- ordered Hf₀.₅Zr₀.₅Ga (C2): DFT (PBEsol) density of states within about 0.4 eV of the Fermi energy 0.585 states/eV per atom
- CrB-type nickel monoboride, neutral missing B atom (VB), periodic cell with 24 atoms: DFT-LDA density of states within about 0.4 eV of the Fermi energy 0.340 states/eV per atom
- delta-titanium mononitride, Lu-for-Ti substitution (LuTi), 1 out of 16: PBEsol+U density of states within about 0.4 eV of the Fermi energy 0.384 states/eV per atom
- 1T-NbSe2 (P-3m1): HSE12 density of states within about 0.4 eV of the Fermi energy 0.435 states/eV per atom
- ZrRuSi (Cc), neutral missing Si atom (VSi) (next to 3 Ru and 6 Zr), periodic cell with 36 atoms: optB88-vdW density of states within about 0.4 eV of the Fermi energy 0.510 states/eV per atom
- Hf₂BTe (R3̄m): HSE06 hybrid DFT density of states within about 0.4 eV of the Fermi energy 0.318 states/eV per atom
- WNi₄ (C2/m), Pt-for-Ni substitution (PtNi), 1 out of 24: optB86b-vdW density of states within about 0.4 eV of the Fermi energy 1.003 states/eV per atom
- NbIr (P4/mmm), Sb substituting for Nb, 1 in 16: HSE06 hybrid DFT density of states within about 0.4 eV of the Fermi energy 0.601 states/eV per atom
- MgAu₆ (P4/mmm), neutral missing Au atom (VAu) (8-fold site), periodic cell with 28 atoms: r2SCAN+SOC density of states within about 0.4 eV of the Fermi energy 0.269 states/eV per atom
- Nb10Sn7 (P-31m): HSE03 density of states within about 0.4 eV of the Fermi energy 0.533 states/eV per atom
- YGeBi (Cmcm), neutral missing Bi atom (VBi), periodic cell with 30 atoms: HSE06 hybrid DFT (remark: doubtful) density of states within about 0.4 eV of the Fermi energy 0.289 states/eV per atom
- Y₃Zn₂Si₄ (C2/m), neutral antisite Zn on the Si sublattice (ZnSi) (next to 1 Si and 2 Zn), periodic cell with 27 atoms: r2SCAN meta-GGA density of states within about 0.4 eV of the Fermi energy 0.331 states/eV per atom
- HfZr₂Ti₅N₈ (R3m): WC density of states within about 0.4 eV of the Fermi energy 0.400 states/eV per atom
- Fe₅Sb₄ (Imm2): r2SCAN meta-GGA density of states within about 0.4 eV of the Fermi energy 0.656 states/eV per atom, spin polarisation of the electronic states near the Fermi level -36.53 %, highest spin magnetic moment among all atomic sites 2.821 μB
- Mg₄Sn₃ (Immm), neutral native Sn interstitial (Snᵢ), periodic cell with 35 atoms: TM density of states within about 0.4 eV of the Fermi energy 0.384 states/eV per atom
- Sr3PtPd8 (C2/m), neutral Pt-on-Pd antisite (6-fold site), 36-atom cell: HSE06 hybrid DFT density of states within about 0.4 eV of the Fermi energy 0.472 states/eV per atom
- Ru₃Rh₂Co₇ (P3m1), Ag-for-Ru substitution (AgRu) (site 1 of 3), x_Ag = 16.7%: DFT (PBEsol) density of states within about 0.4 eV of the Fermi energy 1.133 states/eV per atom, spin polarisation of the electronic states near the Fermi level -16.62 %, total spin magnetic moment of the cell 22.95 μB, highest spin magnetic moment among all atomic sites 1.857 μB
- TaC (tantalum monocarbide) (P6₃/mmc), Mo-for-Ta substitution (MoTa), 1 out of 18: rev-vdW-DF2 density of states within about 0.4 eV of the Fermi energy 0.407 states/eV per atom
- BaAg2Bi2 (P-1), In substituting for Ag (6-fold site), 1 in 12: r2SCAN meta-GGA density of states within about 0.4 eV of the Fermi energy 0.232 states/eV per atom
- Ti2Mo3Si4 (P21/c), Bi substituting for Si (next to 4 Mo, 1 Si and 4 Ti), 1 in 16: r2SCAN+SOC density of states within about 0.4 eV of the Fermi energy 0.670 states/eV per atom
- alpha′-Ag₃In (Pm3̄m), Pd-for-In substitution (PdIn), 1 out of 8: r2SCAN meta-GGA density of states within about 0.4 eV of the Fermi energy 0.281 states/eV per atom
- Sc₄IrAg₃ (R3̄m), neutral missing Ag atom (VAg) (next to 3 Ag, 3 Ir and 8 Sc), periodic cell with 32 atoms: LAK density of states within about 0.4 eV of the Fermi energy 0.691 states/eV per atom
- Ca₂Zn₄GeSi₃ (P4̄m2), neutral missing Zn atom (VZn) (site 1 of 3), periodic cell with 30 atoms: r2SCAN meta-GGA density of states within about 0.4 eV of the Fermi energy 0.232 states/eV per atom
- U₃Cu₄Ge₄ (C2/m): v2-sregTM density of states within about 0.4 eV of the Fermi energy 0.975 states/eV per atom, spin polarisation of the electronic states near the Fermi level 70.47 %, highest spin magnetic moment among all atomic sites 2.291 μB